Calculated properties

[HSE06] La4Te2SeS (space group P2/m), Cl_Se defect, 1 out of 4 (remark: doubtful: the average over energy may be far from the value at the Fermi level itself, and can even change the other way): D(E) averaged from about 0.4 eV below to about 0.4 eV above E_F = 0.395 states/eV per atom
[WC] Mg2La3Ag (space group P4/mmm): D(E) averaged from about 0.4 eV below to about 0.4 eV above E_F = 1.047 states/eV per atom
[r²SCAN] Zr2Pt2GaAl (space group P-6m2), Si_Ga defect, 1 out of 6: D(E) averaged from about 0.4 eV below to about 0.4 eV above E_F = 0.610 states/eV per atom
[PBEsol] Pd2AgCuIn (space group R3m), Hg_Ag defect, 1 out of 7: D(E) averaged from about 0.4 eV below to about 0.4 eV above E_F = 0.508 states/eV per atom
[v2-sregTM] W2B (space group I4/mcm): D(E) averaged from about 0.4 eV below to about 0.4 eV above E_F = 0.534 states/eV per atom
[r²SCAN+D3(BJ)] Sc3S2 (space group R-3m): D(E) averaged from about 0.4 eV below to about 0.4 eV above E_F = 0.745 states/eV per atom
[PBEsol] mitrofanovite Pt3Te4 (space group R-3m), Re substituting for Pt (next to 3 Pt and 3 Te), 1 in 12: D(E) averaged from about 0.4 eV below to about 0.4 eV above E_F = 0.377 states/eV per atom
[HSE06] Sc2AlN (space group P6_3/mmc): D(E) averaged from about 0.4 eV below to about 0.4 eV above E_F = 0.407 states/eV per atom, isotropic shear modulus μ (Hill approximation) = 87.16 GPa, VRH-averaged elastic modulus E = 209.1 GPa, elastic stiffness constant C11 = 233.0 GPa, elastic stiffness constant C12 = 60.32 GPa, elastic stiffness constant C13 = 53.31 GPa
[HSE06+D3(BJ)] Pt4S3Se3Te2 (space group P1): D(E) averaged from about 0.4 eV below to about 0.4 eV above E_F = 0.193 states/eV per atom
[r²SCAN+SOC] TaNb3W3Mo (space group R3m), Mo_Nb[0] defect (next to 6 Nb and 2 W), calculated in a cell of 32 atoms: D(E) averaged from about 0.4 eV below to about 0.4 eV above E_F = 0.678 states/eV per atom
[r²SCAN+SOC] BaMgAu (space group P-6m2): D(E) averaged from about 0.4 eV below to about 0.4 eV above E_F = 0.698 states/eV per atom
[PBEsol] LuWO4 (space group P2/c): D(E) averaged from about 0.4 eV below to about 0.4 eV above E_F = 0.430 states/eV per atom